Simulation summary

With r²SCAN+rVV10, we obtain for a Si3≡C• dangling bond near the SiO2/4H-SiC polar-face interfaces, model 4 (0.8 Å into the 4H-SiC from interface 2, the C face, (000-1), of 4H-SiC against SiO2, total charge 0, reaction: C• + H2 → C-H + H) (remark: one path at one site in one model; the products have a lower arrangement; the same calculation in HSE06 missed its lab check) an energy of the final state relative to the neutral dangling bond alone and H2 in the gas of 0.47 eV.
With LC-ωPBE, we obtain for a •N=Si2 center near the Si3N4 interface with polar Al0.25Ga0.75N surfaces (3.3 Å into the amorphous Si3N4 from interface 2, the N face, (000-1), of Al0.25Ga0.75N against Si3N4, total charge 0, reaction: N• + H2 → N-H + H) (remark: one path at one site in one model; the released atom ends up bonded, not free; an end point may not be fully relaxed; the path dips below its end; not checked against measurements) an energy of the final state relative to the neutral dangling bond alone and H2 in the gas of -1.21 eV.
With r²SCAN, we obtain for a Si dangling bond back-bonded to three O atoms near the SiO2/Si(110) interface (4.3 Å into the amorphous SiO2 from interface 2, total charge 0, reaction: Si• + H2 → Si-H + H) (remark: one path at one site in one model; the products have a lower arrangement; the same calculation in HSE06 missed its lab check) an energy of the final state relative to the neutral dangling bond alone and H2 in the gas of 0.48 eV.
Calculations on the •Ga≡N3 defect near the SiO2/GaN(1-100) interface (0.7 Å into the GaN from interface 1, total charge 0, reaction: Ga• + H2 → Ga-H + H) with r²SCAN (remark: one path at one site in one model; the end was held apart, and is no minimum; not checked against measurements) yield an energy of the final state relative to the neutral dangling bond alone and H2 in the gas of 1.34 eV.
Calculations on a dangling bond on an N atom bonded to three Ga, near the Al2SiO5–GaN(0001) interface (1.1 Å into the GaN from interface 2, the N face, (000-1), of GaN against Al2SiO5, total charge 0, reaction: N• + H2 → N-H + H) with r²SCAN (remark: one path at one site in one model; the released atom ends up bonded, not free; not checked against measurements) yield an energy of the final state relative to the neutral dangling bond alone and H2 in the gas of -0.05 eV and a reaction energy from separated reactants to separated products of -0.12 eV.
Calculations on a Si dangling bond (backed by three C) near the interface of Al2O3 on 4H-SiC(0001) (0.9 Å into the 4H-SiC from interface 1, the Si face, (0001), of 4H-SiC against Al2O3, total charge 0, reaction: Si• + H2 → Si-H + H) with LC-ωPBE (remark: one path at one site in one model; the end was held apart, and is no minimum; the same calculation in HSE06 missed its lab check) yield an energy of the final state relative to the neutral dangling bond alone and H2 in the gas of 1.12 eV.
With RPBE, we obtain for a Ge dangling bond (backed by three Si) near the interface of SiO2 on relaxed Si0.75Ge0.25(001) (0.5 Å into the Si0.75Ge0.25 from interface 2, total charge 0, reaction: Ge• + H2 → Ge-H + H) (remark: one path at one site in one model; the end was held apart, and is no minimum; the same calculation in HSE06 missed its lab check) an energy of the final state relative to the neutral dangling bond alone and H2 in the gas of 1.74 eV.
With LC-ωPBE, we obtain for an N dangling bond (backed by two Si and one Ga) near the interface of Si3N4 on the polar faces of GaN (1.1 Å into the amorphous Si3N4 from interface 1, the Ga face, (0001), of GaN against Si3N4, total charge 0, reaction: N• + H2 → N-H + H) (remark: one path at one site in one model; the released atom ends up bonded, not free; an end point may not be fully relaxed; the path dips below its end; the products have a lower arrangement; not checked against measurements) an energy of the final state relative to the neutral dangling bond alone and H2 in the gas of 0.73 eV.